First-principles data

| compound | case | method | remark | adsorption energy (negative if bound) [eV] |
|---|---|---|---|---|
| OH on fully dehydroxylated α-quartz SiO2(0001), closed by siloxane bridges | associative (non-dissociative) adsorption at 0.70 nm⁻² | ωB97M-V//r²SCAN+rVV10 | not checked against measurements; a bond of the surface opens | -0.90 |